Calculated properties

Task: estimate the r2SCAN ΔSCF on r2SCAN+rVV10 geometries result for an O atom (in N2O; bonded to N, and to Si of the surface) of reacted N2O (turned into CH3N2O (with CH3 from the slab, on Si)) on α-cristobalite SiO2(101) with 4.9 Si-CH3 per nm² (coverage 0.61 per nm²) (remark: its lab check passed, but had no case like this; other products may be lower).
Answer: core-level O 1s binding energy (from the vacuum level of the adsorbate-free surface, calibrated to one measured line) 536.95 eV, core-level O 1s binding-energy shift (relative to the substrate's own line) 0.13 eV, initial-state part of the O 1s shift (relative to the substrate's own line) 0.90 eV and final-state (screening) part of the O 1s shift (relative to the substrate's own line) -0.77 eV